DFT results

crystal  symmetry  theory  result
BaRuIrO₆  P312, no. 149  r2SCAN meta-GGA  √⟨u_c²⟩ of Ba at 298 K 0.085 Å; u_rms of Ba perpendicular to c at 298 K 0.107 Å; √⟨u_c²⟩ of Ru at 298 K 0.085 Å; u_rms of Ru perpendicular to c at 298 K 0.070 Å; √⟨u_c²⟩ of Ir at 298 K 0.083 Å; u_rms of Ir perpendicular to c at 298 K 0.069 Å
BaAu2SnS4  C2221  r2SCAN+rVV10  rms displacement u_rms of Sn along [100] at T = 298 K 0.096 Å; rms displacement u_rms of Sn along [010] at T = 298 K 0.121 Å; √⟨u_c²⟩ of Sn at 298 K 0.123 Å; rms displacement u_rms of S along [100] at T = 298 K 0.113 Å; rms displacement u_rms of S along [010] at T = 298 K 0.129 Å; √⟨u_c²⟩ of S at 298 K 0.126 Å